Computed values

| Formula | Symmetry | Case | Functional | Remark | Result |
|---|---|---|---|---|---|
| CH3OH* → CH2OH* + H* on Ru(0001) precovered with 5.9 O/nm² | - | surface cell area 1.02 nm² | optB88-vdW//rev-vdW-DF2 | the same calculation in rev-vdW-DF2 missed its lab check on clean surfaces' barriers; the barrier may be too high, as the path starts above the reactants' lowest state | forward barrier Ea,fwd, referenced to the adsorbed reactant 1.17 eV; activation energy of the reverse reaction from the separately adsorbed products 0.54 eV; transition-state energy relative to that on the clean surface, both referenced to the gas phase 0.10 eV |
| Si3Ti5 | P63/mcm | Rh impurity, chemical-potential range limited by precipitation of the pure elements or by vacancies forming spontaneously, without other compounds as competing phases | RPBE on r²SCAN geometries | not checked against measurements; this route is in doubt | equilibrium interstitial diffusion activation energy Q in the Ti-rich limit, measured from its lowest-energy site 1.76 eV; equilibrium interstitial diffusion activation energy Q in the Si-rich limit, measured from its lowest-energy site 2.06 eV |
| a-Ta2O5 functionalized with OH at 4.7 groups/nm² | - | Ta atom (in C8H24N4Ta; bonded to 4 N, and to 2 O of the surface) of the adsorbed product of the step O-H* + Ta(NMe2)5 → O-Ta(NMe2)4* + HNMe2, adsorption density 0.79 nm⁻² | r²SCAN+rVV10 | one small patch, and a learned potential made the glass; the surface is metastable, as it has a lower form; the product may have lower forms | length of the shortest tantalum–nitrogen bond 1.99 Å; Ta-N bond length (max) 2.14 Å; shortest Ta–O bond length to the surface 2.06 Å; longest Ta–O(surf) bond length 2.32 Å; height above the topmost non-hydrogen atom of the adsorbate-free surface 0.2 Å |
| hydroxyl-covered monoclinic ZrO2(001) with a bridging OH density of 7.5 × 10¹⁴ cm⁻² | - | surface O atom (bonded to 2 Zr, and to Al of the adsorbate; 0.2 Å below the adsorbate-free surface's top heavy atom) beside the adsorbed product of the step O-H* + AlMe2(OiPr) → O-AlMe(OiPr)* + CH4, adsorption density 0.93 nm⁻² | r²SCAN+rVV10 | the product may have lower forms | length of the shortest oxygen–zirconium bond 2.06 Å; O-Zr bond length (max) 2.15 Å; O–Al bond length to the adsorbate 1.84 Å |
| fluorinated (-111) face of monoclinic-phase HfO2 carrying 18.3 fluorine atoms per square nanometer | - | N atom (bonded to H, C and Si; one of 2 alike) of intact adsorbed SiH2(NHtBu)2, adsorption density 0.76 nm⁻² | HSE06 ΔSCF on r²SCAN+rVV10 geometries | its lab check passed, but had no case like this; the surface is metastable, as it has a lower form; a bond of the surface opens | BE(N 1s) relative to E_vac of the surface prior to adsorption (single-line experimental calibration) 403.70 eV |
| reaction SiCl4* → SiCl3* + Cl* on Ni-terminated δ-Ni2Si(100) (axes b < a < c) precovered with 5.7 Cl per nm² | - | surface cell area 1.05 nm² | optB88-vdW//rev-vdW-DF2 | the same calculation in rev-vdW-DF2 missed its lab check on clean surfaces' barriers; any barrier to entering the layer is left out; DFT didn't follow the whole path | saddle-point energy with respect to the gaseous reactant -0.05 eV |
| amorphous In-Ga-O with In:Ga = 1:1 | - | O atom (bonded to 2 In and 1 Ga; 2.90 Å from the defect) at an O vacancy (charge 0; the missing O was bonded to 2 In and 2 Ga; nearest metals In at 2.0 Å, Ga at 2.0 Å, Ga at 2.4 Å, In at 2.9 Å and In at 3.4 Å) | r2SCAN | not checked against measurements; a learned potential made the glass; with the core hole its sign may differ | initial-state oxygen 1s core-electron binding energy minus its mean value in the film without defects -0.36 eV; O 1s BE shift (initial state only, same atom, defective minus pristine) 0.48 eV |
| InGaZnO4 quenched into the amorphous state at 270 K ps⁻¹ | - | Ga atom (neighbours O at 1.83, 1.85, 1.86 and 1.89 Å; nearest metal In at 3.00 Å; 3.92 Å from the defect) at an O vacancy holding one H (charge 0; as H on metal; the missing O was bonded to 2 In, 1 Ga and 1 Zn; nearest metals Ga at 1.8 Å, Zn at 2.0 Å, In at 2.3 Å, In at 3.6 Å and In at 3.7 Å) | LAK on r²SCAN geometries | a learned potential made the glass; this form is never the stable one in HSE06 | site-projected s spin magnetisation (PAW sphere) 0.003 electrons; p-electron spin moment of the atom within its PAW sphere 0.002 electrons; d-orbital spin population in the atom's PAW sphere 0.002 electrons |
| Al–acac bond scission (Al(acac)(CH₃)₂* → Al(CH₃)₂* + acac*) over Al/Ru-terminated RuAl(110) | - | acac: acetylacetonate | rev-vdW-DF2 | this method puts whole depositions too far uphill | reaction energy at infinite separation of the adsorbed species 0.64 eV |
| Si2Zr | Cmcm | Sn diffusion by exchange with a vacancy, on Si's site, paired with a Si vacancy, axes c < a < b | optB86b-vdW on r²SCAN geometries | not checked against measurements; activation energies built on it missed their lab check | migration energy in the (010) plane 0.88 eV; upper-bound activation energy for migration in three dimensions 2.31 eV; E_saddle,max (solute hops) − E_min (solute–vacancy pair) 0.46 eV |
| ordered Hf0.5Zr0.5O2 | Pc | N-Ga pair (N_O–Ga_Hf), polar orthorhombic phase, Hf and Zr in alternate (001) planes, charge +3, spin 1/2, on the O site with 1 Hf and 2 Zr at a mean 2.11 Å, about C1 symmetry, nucleus: Zr with 7 O at 2.03 to 2.36 Å, 3.31 Å from the atom with the most spin | HSE06 | the isotropic part is numerically unsure by about 3 MHz; the isotropic part lacks core polarization | A(⁹¹Zr) principal value (smallest in magnitude) -10.3 MHz; ⁹¹Zr hyperfine interaction tensor eigenvalue of second-largest magnitude -10.6 MHz; ⁹¹Zr hyperfine interaction tensor eigenvalue of greatest magnitude -16.3 MHz |
| Nb3Al | Pm-3n | free-standing 1.5 nm thick (100) film, 11 atomic layers, both faces Al/Nb-terminated, 300 K, current along the less conductive in-plane <100> axis | RPBE on rescaled r²SCAN geometries | not checked against measurements; functionals differ widely on its moments | ballistic electrical conductance per unit transverse length 7.27 G₀/nm; Sharvin conductance per unit area 0.374 ×10¹⁵ S/m²; bulk-normalized ballistic conductance per area 0.389; σ/σ_bulk (same constant τ) 0.204 |
| NZr | Fm-3m | compressive loading in the [100] direction, uniaxial stress state | r2SCAN | past the first instability in r2SCAN | lowest elastic wave modulus when strained 14% in compression 0.8 GPa; lowest elastic wave modulus when strained 22% in compression -202.8 GPa |
| amorphous In-Zn-O with In:Zn = 1:5 | - | Zn atom (neighbours O at 1.93, 2.02 and 2.02 Å; H at 1.67 Å; nearest metal Zn at 2.70 Å; 1.67 Å from the defect) at an O vacancy holding one H (charge 0; as H on metal; the missing O was bonded to 2 In and 1 Zn; nearest metals Zn at 2.0 Å, In at 2.1 Å, In at 2.6 Å, Zn at 2.8 Å and Zn at 3.0 Å) | LAK on r²SCAN geometries | a learned potential made the glass; it may ionize in a larger cell; this form is never the stable one in HSE06 | site-projected s spin magnetisation (PAW sphere) 0.021 electrons; p-electron spin moment of the atom within its PAW sphere 0.023 electrons; d-orbital spin population in the atom's PAW sphere 0.005 electrons |
| the reaction CH2N* → HCN* + H* on Pt(111) | - | - | harmonic transition-state theory on r²SCAN+rVV10//rev-vdW-DF2 | the same calculation in rev-vdW-DF2 missed its lab check on barriers | log10 of the forward rate constant in s⁻¹ at 200 °C 2.1; log10 of the forward rate constant in s⁻¹ at 300 °C 4.1; log10 of the forward rate constant in s⁻¹ at 400 °C 5.5; log10 of the reverse rate coefficient in s⁻¹ per surface site at 300 °C, for unit coverages of the reacting species 3.9 |
| Al3Sc | Pm-3m | substitutional Y impurity at the Sc site (Y_Sc), chemical-potential range limited by precipitation of the pure elements or by vacancies forming spontaneously, without other compounds as competing phases | optB86b-vdW on r²SCAN geometries | not checked against measurements | Y impurity formation energy in the Al-rich limit, referenced to bulk Y -1.68 eV; Y impurity formation energy in the Sc-rich limit, referenced to bulk Y 0.24 eV |